- YCoSn intermetallic in Pnma, (100) facet, 7.2-Å-thick slab: GGA-PBEsol surface energy 1.50 J m⁻²
- Ca2SnSe4 in Pbam, (010) surface, 5.8 Å film: HSEsol (remark: doubtful: it includes the strain energy of another functional's geometry) surface energy 0.65 J m⁻²
- La3Zn2 intermetallic in I4/mmm, (110) facet, 7.9-Å-thick slab: DFT-LDA (remark: doubtful: it includes the strain energy of another functional's geometry) surface energy 0.90 J m⁻²
- MgAu8Al2 in C2/m, (100) surface, 13.8 Å film: r²SCAN (remark: doubtful: it includes the strain energy of another functional's geometry) surface energy 0.94 J m⁻²